{"formula": "B2 PtZr", "xc": "r2SCAN", "magnetic moment per atom [μB/atom]": 0.00}
{"formula": "AgAu5Si", "sg": "P4/mmm", "xc": "r2SCAN", "magnetic moment per atom [μB/atom]": 0.00}
{"formula": "AgGe₂Te₃", "sg": "Immm, #71", "xc": "r2SCAN+rVV10", "magnetic moment per atom [μB/atom]": 0.00}
{"formula": "Ag₁₆Cu₈AuO₃₂P₇", "sg": "P1, #1", "xc": "r2SCAN", "remark": "the magnetic order is undecided", "magnetic moment per atom [μB/atom]": 0.06}
{"formula": "Tb₂SeF₄", "sg": "R-3m, #166", "xc": "r2SCAN", "remark": "4f moments left out", "magnetic moment per atom [μB/atom]": 0.00}
{"formula": "MgCd₃C₄O₁₂", "sg": "R-3, #148", "xc": "r2SCAN", "magnetic moment per atom [μB/atom]": 0.00}
{"formula": "Al₂MgTe₄", "sg": "R-3m, #166", "xc": "rev-vdW-DF2", "magnetic moment per atom [μB/atom]": 0.00}
{"formula": "Co3Se4", "sg": "C2/m", "xc": "r2SCAN", "magnetic moment per atom [μB/atom]": 0.00}
{"formula": "PdGe₆₄", "sg": "R-3m, #166", "xc": "r2SCAN", "magnetic moment per atom [μB/atom]": 0.00}
{"formula": "TiFeAl", "sg": "Amm2", "xc": "r2SCAN", "magnetic moment per atom [μB/atom]": 0.36}
{"formula": "HfCa₄N₄", "sg": "P-1, #2", "xc": "HSE06", "magnetic moment per atom [μB/atom]": 0.00}
{"formula": "InLuO₃", "sg": "P6₃cm, #185", "xc": "r2SCAN", "magnetic moment per atom [μB/atom]": 0.00}
{"formula": "SnBiO₂Br", "sg": "Cmcm, #63", "xc": "r2SCAN+rVV10", "magnetic moment per atom [μB/atom]": 0.00}
{"formula": "MgGa2SnN4", "sg": "Pmn21", "xc": "r2SCAN", "magnetic moment per atom [μB/atom]": 0.00}
{"formula": "PbBi4Si5O18", "sg": "Pm", "xc": "r2SCANh", "magnetic moment per atom [μB/atom]": 0.00}
{"formula": "Zr₅K₄O₁₂", "sg": "P-3m1, #164", "xc": "r2SCAN", "magnetic moment per atom [μB/atom]": 0.00}
{"formula": "Mn₂DySi₂", "sg": "I4/mmm, #139", "experimental value": "saturation moment per atom = 1.31 μB (ThCr2Si2 type, powder, 4.2 K, at 20 kOe, Faraday method)", "xc": "r2SCAN", "remark": "4f moments left out", "magnetic moment per atom [μB/atom]": 0.00}
{"formula": "MnZr₃P₈O₂₈", "sg": "P1, #1", "xc": "HSEsol", "remark": "the magnetic order is undecided", "magnetic moment per atom [μB/atom]": 0.07}
{"formula": "Mo₂Ti₃Si₃", "sg": "Amm2, #38", "xc": "r2SCAN+rVV10", "remark": "the magnetic order is undecided", "magnetic moment per atom [μB/atom]": 0.05}
{"formula": "Sn₅Rh₃Y₂", "sg": "Cmc2₁, #36", "xc": "PBEsol", "magnetic moment per atom [μB/atom]": 0.00}
{"formula": "CuRbTe₂", "sg": "P4/nmm, #129", "xc": "r2SCAN+rVV10", "magnetic moment per atom [μB/atom]": 0.00}
{"formula": "Ag2BeSnTe4", "sg": "I-42m", "xc": "HSE06+D3", "magnetic moment per atom [μB/atom]": 0.00}
{"formula": "Zr2Pd", "sg": "Fd-3m", "xc": "r2SCAN+rVV10", "magnetic moment per atom [μB/atom]": 0.00}
{"formula": "RhW₁₅B₁₆", "sg": "C2, #5", "xc": "r2SCAN", "magnetic moment per atom [μB/atom]": 0.00}